r2SCAN gives BeO [P63mc, hexagonal] (B4 structure, tensile axis ∥ [2-1-10], uniaxial stress state) a distance between the Be-O neighbours that the load stretches most (at 0% tensile strain) of 1.645 Å, a distance between the Be-O neighbours that the load stretches most (at 1% tensile strain) of 1.652 Å, a distance between the Be-O neighbours that the load stretches most (at 2.5% tensile strain) of 1.663 Å, a distance between the Be-O neighbours that the load stretches most (at 5% tensile strain) of 1.682 Å, a distance between the Be-O neighbours that the load stretches most (at 7.5% tensile strain) of 1.703 Å and a distance between the Be-O neighbours that the load stretches most (at 10% tensile strain) of 1.725 Å.